Computed values

detailed balance with unit sticking on rev-vdW-DF2 run on AlCl3 on η2-CuAl(001) with mixed Al/Cu termination (cell axes ordered b < c < a) (remark: this method missed its lab check on binding energies) finished: log10(kd/s⁻¹) for desorption at 200 °C = -6.3, log10(kd/s⁻¹) for desorption at 300 °C = -2.4, log10(kd/s⁻¹) for desorption at 400 °C = 0.3
detailed balance with unit sticking on r2SCAN+rVV10//rev-vdW-DF2 run on CH2CHCCH/NiAl(100) (Al-terminated) (remark: the same calculation in rev-vdW-DF2 missed its lab check on binding energies) finished: log10(kd/s⁻¹) for desorption at 200 °C = -23.9, log10(kd/s⁻¹) for desorption at 300 °C = -16.4, log10(kd/s⁻¹) for desorption at 400 °C = -11.1